Y3Sn2Ge3 (space group Cmcm), wavelength: 633, thickness: 10 | r2SCAN+rVV10 | lowest principal plasma energy: 1.44 eV | R(633 nm): 51 % | plasmonic quality factor −ε1/ε2 at 633 nm: 0.00 | lightness index L*: 75 | a* (redness/greenness): 3 | b* component in CIE L*a*b* color space: -1
F7GeRb3 (space group P4/mbm, tetragonal) | r2SCAN | average volume per atom: 17.2 Å³ per atom